First-principles data

crystal, symmetry, case, method, result
PdAg2CuIn2, P3m1, -, LDA, density of states N(E) averaged over approximately E_F ± 0.2 eV 0.261 states/eV per atom
ordered Ta0.625Nb0.375, P4/mmm, -, GGA-PBEsol, density of states N(E) averaged over approximately E_F ± 0.2 eV 1.439 states/eV per atom
Si2Te, Cmcm, -, r²SCAN, density of states N(E) averaged over approximately E_F ± 0.2 eV 0.082 states/eV per atom
AgCuCoSn, Pmmm, +1.5% shear strain between [010] and [100], LAK, density of states N(E) averaged over approximately E_F ± 0.2 eV 0.701 states/eV per atom; Fermi velocity averaged over the Fermi surface 3.439 10⁵ m/s; total energy per atom referenced to zero strain 0.918 meV/atom; σ_shear 1.222 GPa